| compound | space group | system | functional | remark | defect formation enthalpy ΔH$_{f}$ [eV] |
|---|---|---|---|---|---|
| antifluorite potassium hexabromoiridate(IV) | - | neutral bromine vacancy defect (Vac$_{Br}$), 36-atom cell, chemical potentials of the pure elements | r2SCAN+SOC | doubtful: it includes the strain energy of another functional's geometry | 1.35 |
| SrCaSSe | R3m | neutral Sr vacancy, 28-atom cell, from the pure elements | r2SCAN+D4 | - | 7.59 |
| ReTe2 | - | neutral Te vacancy (site 1 of 4) in a sheet, 36-atom cell, Te-rich | hybrid DFT (HSE06) | - | 3.21 |
| Sc$_{2}$Ru$_{12}$P$_{7}$ | P-6 | neutral scandium vacancy defect (Vac$_{Sc}$) (15-fold site), 42-atom cell, chemical potentials of the pure elements | hybrid DFT (HSE06) | doubtful: it includes the strain energy of another functional's geometry | 5.57 |
| Na2ZrF6 | P-31m | neutral Zr interstitial, 27-atom cell, from the pure elements | hybrid DFT (HSE06) | doubtful: it includes the strain energy of another functional's geometry | 4.33 |
| Hf3NbMo2N6 | R3 | neutral Hf vacancy (site 1 of 3), 48-atom cell, from the pure elements | DFT (PBEsol) | - | 4.36 |
| WB4 | P63/mmc | neutral W vacancy, 40-atom cell, W-rich | hybrid DFT (HSE06) | doubtful: it includes the strain energy of another functional's geometry | 6.64 |
| Ti2RuAl3 | P63/mmc | neutral H interstitial, 36-atom cell, from the pure elements | optPBE-vdW | doubtful: it includes the strain energy of another functional's geometry | -0.02 |
| Sc$_{5}$Ru$_{4}$Ga | P4/mmm | neutral scandium vacancy defect (Vac$_{Sc}$) (site 3 of 3), 40-atom cell, chemical potentials of the pure elements | OFR2 | doubtful: it includes the strain energy of another functional's geometry | 3.52 |
| KNaZn$_{3}$O$_{4}$ | Cm | neutral oxygen vacancy defect (Vac$_{O}$) (next to 1 Na and 3 Zn), 27-atom cell, chemical potentials of the pure elements | DFT (r2SCAN) | - | 4.11 |
| PbSnS2 | C2/m | neutral Sn vacancy (site 3 of 3), 48-atom cell, from the pure elements | DFT (PBEsol) | - | 0.97 |
| Y$_{8}$As$_{3}$Te$_{4}$Se | R-3m | neutral yttrium vacancy defect (Vac$_{Y}$) (next to 3 As and 3 Te), 32-atom cell, chemical potentials of the pure elements | DFT (LDA) | doubtful: it includes the strain energy of another functional's geometry | 2.82 |